Calculations on Na2Zr4(NO4)(PO4)5 (space group C2) (spin-restricted) with hybrid DFT (HSE06) yield an atomic volume of 13.9 Å³ per atom.